With SOGGA, we obtain for the (010) face of AlNbO₄ (aluminum niobate) (C2/c) (10.1 Å thick film) (remark: doubtful: it includes the strain energy of another functional's geometry) a surface energy of 1.7 J/m².
With DFT (PBEsol), we obtain for the (110) face of Al₂RhRu₂Nb (P4mm) (6.5 Å thick film) a surface energy of 2.3 J/m².
With HSE06 hybrid DFT, we obtain for the (110) surface of RhCo (P4mm) (7.4 Å film) (remark: doubtful: it includes the strain energy of another functional's geometry) a surface energy of 1.9 J/m².
Calculations on the (112̄0) face of Cd₃Mg₂S₃Se₂ (R3m) (8.3 Å thick film) with PET-MAD-S 1.6+D3(BJ) (machine-learned potential) yield a surface energy of 0.6 J/m².